We ran ωB97X-D3(BJ) on gaseous Ti(GeH3)(NMe2)3⁻ (doublet, anion of: tris(dimethylamido)(germyl)titanium) and found that its R_Ti–Ge is 2.680 Å, its shortest centre–ligand Ti–N bond distance is 1.955 Å, its longest Ti–N distance from the central atom to a ligand is 1.973 Å, its Ge-Ti-N bond angle (min.) is 108 °, its largest ∠Ge–Ti–N is 109 ° and its smallest N–Ti–N bond angle is 109 °.